DFT results

Crystal & System & Theory & Remark & Result \\
\hline
bare β-Si3N4(10-10) & O atom (bonded to C) of intact adsorbed CO, coverage 0.76 per nm² & PBEsol ΔSCF on r2SCAN+rVV10 geometries & not checked against measurements; a bond of the surface opens; less sure, as electrons probably drifted into a level that the hole pulls down & ΔBE(O 1s) vs. O bonded to C in CO(g) -5.66 eV \\
amorphous indium gallium zinc oxide with an atomic ratio of In:Ga:Zn = 10:1:1 & O atom (neighbours In at 2.05 Å (which has 4 O), In at 2.11 Å (5 O), In at 2.23 Å (5 O); 2.37 Å from the defect) at an O vacancy holding one H (charge -1; as H on metal; the missing O was bonded to 4 In; nearest metals In at 1.7 Å, In at 1.9 Å, In at 2.6 Å, In at 2.6 Å and In at 4.0 Å) & HSE06 ΔSCF on r2SCAN geometries & not checked against measurements; a learned potential made the glass; it may ionize in a larger cell; metals trap two of the electrons, and in HSE06 such forms are almost never as stable as charge +1; without the cell's charged background, about 0.2 eV higher per unit of positive charge & oxygen 1s core-level binding energy minus its mean value in the film without defects 0.01 eV \\
amorphous indium gallium zinc oxide with an atomic ratio of In:Ga:Zn = 2:3:1 & O atom (neighbours Ga at 1.84 Å (which has 4 O), Zn at 1.90 Å (4 O), In at 2.05 Å (3 O); 2.58 Å from the defect) at an O vacancy holding one H (charge -1; as H on metal; the missing O was bonded to 3 In; nearest metals In at 1.8 Å, In at 2.3 Å, In at 2.5 Å, Zn at 2.9 Å and Ga at 3.0 Å) & HSE06 ΔSCF on r2SCAN geometries & not checked against measurements; a learned potential made the glass; metals trap two of the electrons, and in HSE06 such forms are almost never as stable as charge +1; without the cell's charged background, about 0.2 eV higher per unit of positive charge & oxygen 1s core-level binding energy minus its mean value in the film without defects -0.24 eV \\
a-HfO2/1L-WS2 heterostructure & O atom (bonded to 4 Hf at 2.07 to 2.34 Å; 2.4 Å from the defect's centre; 6.1 Å into the amorphous HfO2 from the other interface) at an O vacancy (charge 0; 6.2 Å into the amorphous HfO2 from the interface) in a stack & PBEsol ΔSCF on HSE06+D3(BJ) geometries & atoms' shifts narrowly missed their lab check; one small model of the interface & O 1s chemical shift relative to the same atom in the absence of the defect -0.01 eV; O 1s binding-energy shift excluding final-state screening, vs. the same atom with no defect 0.15 eV; final-state relaxation contribution to the O 1s BE shift vs. the same atom with no defect -0.16 eV \\
a-In-Ga-O (cation ratio In:Ga = 1:2) & O atom (neighbours Ga at 1.89 Å (which has 6 O), In at 2.06 Å (5 O), In at 2.11 Å (5 O)), quenched, defect-free, sample ID 3 & LAK ΔSCF on r2SCAN geometries & not checked against measurements; a learned potential made the glass & oxygen 1s core-level binding energy minus its mean value in the film without defects -0.45 eV \\
amorphous Al2O3 film on amorphous InGaZn4O7 & O atom (bonded to 2 Al at 1.75 to 1.84 Å and 2 Zn at 2.01 to 2.12 Å; 0.1 Å into the amorphous Al2O3 from the interface) in a stack & HSE06 ΔSCF & atoms' shifts narrowly missed their lab check; one small model of the interface & O 1s core-electron binding energy shift (ΔCEBE), with the a-Al2O3 interior average set to zero -0.05 eV \\
amorphous Al2O3 film on amorphous InGaZnO4 & added O atom (bonded to 1 O at 1.49 Å and 2 Al at 1.87 to 1.98 Å; 2.3 Å into the amorphous Al2O3 from the interface) at interstitial O (charge 0; 2.3 Å into the amorphous Al2O3 from the interface) in a stack & HSE06 ΔSCF & atoms' shifts narrowly missed their lab check; one small model of the interface; includes a wider rearrangement of the stack; atoms move off their sites & O 1s core-level shift with respect to the mean binding energy in the interior of a-Al2O3 without the defect 2.63 eV \\
amorphous HfO2 with 6.7 F atoms/nm² & O atom (bonded to H and C, and to Hf of the surface; donating an H bond to O) of intact adsorbed hexafluoroacetylacetone (enol), adsorption density 0.84 nm⁻² & r2SCAN ΔSCF on r2SCAN+rVV10 geometries & not checked against measurements; one small patch, and a learned potential made the glass; the surface is metastable, as it has a lower form; a bond of the surface opens & O 1s CLS relative to the O bonded to H and C in gas-phase hexafluoroacetylacetone (Hhfac) -0.79 eV; initial-state part of the O 1s shift (relative to O bonded to H and C in gaseous Hhfac) 0.41 eV; final-state (screening) part of the O 1s shift (relative to O bonded to H and C in gaseous Hhfac) -1.20 eV \\